Within r2SCAN molecular dynamics, the recoil ejection of O from the surface of bare monoclinic ZrO2(001) in a rearranged form (O atom 1.62 Å below the topmost atom, with 3 O-Zr bonds to the surface, 12.44 eV recoil along the outward surface normal, 1.07 nm² cell, 0 K, single trajectory) is found to have a kinetic energy of the O along the normal (at 40.57 fs) of 2.41 eV, a kinetic energy of the O along the normal (at 50.78 fs) of 1.63 eV, a kinetic energy of the O along the normal (at 62.64 fs) of 1.13 eV, a kinetic energy of the O along the normal (at 78.47 fs) of 0.76 eV and a kinetic energy of the O along the normal (at 96.2 fs) of 0.57 eV.